Simulation summary

Ca$_3$Fe$_2$Si$_4$O$_{14}$ in C2/c, No. 15 by r²SCAN+U => elastic constant (C46) 24.2 GPa
Cs2PoBr2Cl4 in I4/mmm by r²SCAN+rVV10 => field gradient Vzz (Cs) 0.80 ×10²¹ V/m², field gradient's asymmetry (Cs) 0.00, quadrupole coupling size (Cs) 0.067 MHz, highest NQR line (Cs) 0.014 MHz, field gradient Vzz (Po) -20.5 ×10²¹ V/m², field gradient's asymmetry (Po) 0.00
Pd$_6$GeBi$_2$ in Immm, No. 71 by DFT (r2SCAN) => mean Bader basin volume (Pd) 19.0 Å³, mean Bader basin volume (Ge) 12.8 Å³, mean Bader basin volume (Bi) 22.9 Å³
Sm$_5$Ru$_2$ in C2/c, No. 15 by DFT (r2SCAN) => shear modulus 22.3 GPa, Young's modulus 59.3 GPa, Poisson ratio 0.33, density 8.32 g/cm³, hydrostatic bulk modulus 57.9 GPa, universal anisotropy index 0.39
V$_3$Mn$_4$Co in P4/mmm, No. 123 by r²SCAN+SOC => orbital moments (spins along c, Co) 0.055 μB, orbital moments (spins along a, Co) 0.053 μB
PdMo(NH$_3$)$_4$O$_4$ in I4$_1$/amd, No. 141 by r²SCAN+rVV10 => energy above hull 0.0 meV/atom, cohesive energy 3.94 eV/atom, density 2.63 g/cm³
La$_3$Rh$_7$Ge$_2$ in R-3m, No. 166 by DFT (r2SCAN) => permittivity at 633 nm (ε1) -5.8, permittivity at 633 nm (ε2) 25
Na$_8$CmO$_6$ in P-1, No. 2 by DFT (r2SCAN) => mean Bader charge (Na) 0.83 e, mean Bader charge (Cm) 2.19 e, mean Bader charge (O) -1.48 e
Sr$_2$AuGa$_3$Al$_4$ in P-4m2, No. 115 by DFT (r2SCAN) => field gradient Vzz (Sr) -1.56 ×10²¹ V/m², field gradient's asymmetry (Sr) 0.64, quadrupole coupling size (Sr) 11.5 MHz, highest NQR line (Sr) 1.85 MHz
MnNi$_{12}$Zn$_3$ in P4/mmm, No. 123 by DFT (r2SCAN) => site moments (Mn) 3.47 μB
Na$_4$LaY$_3$Te$_8$ in R-3m, No. 166 by r²SCAN+rVV10 => volume 31.9 Å³/atom
Ba$_5$In$_4$Te$_4$Se$_7$ in Imm2, No. 44 by r²SCAN+rVV10 => shear modulus 14.3 GPa, Young's modulus 37.4 GPa, Poisson ratio 0.31, density 5.40 g/cm³, hydrostatic bulk modulus 32.6 GPa, universal anisotropy index 1.4